{"formula": "hexagonal KNa5P2", "sg": "P-6m2", "xc": "PBEsol", "remark": "doubtful: the cell and its end members may not have kept one structure", "mixing enthalpy with respect to P63/mmc Na3P and P63/mmc K3P [meV/atom]": 50.53}
{"formula": "trigonal K5NaP2", "sg": "P3m1", "xc": "SevenNet-0 (machine-learned potential)", "remark": "doubtful: the cell and its end members may not have kept one structure", "mixing enthalpy with respect to P63/mmc Na3P and P63/mmc K3P [meV/atom]": 20.59}
{"formula": "hexagonal K2NaP", "sg": "P63mc", "xc": "r²SCAN", "remark": "doubtful: the cell and its end members may not have kept one structure", "mixing enthalpy with respect to P63/mmc Na3P and P63/mmc K3P [meV/atom]": 51.50}